Computed values

Formula & Symmetry & Case & Functional & Volume [Å³/atom] \\
\hline
Sc3GaAlN5 & R3m & -1.5% uniaxial strain along [0001] & PBEsol & 13 \\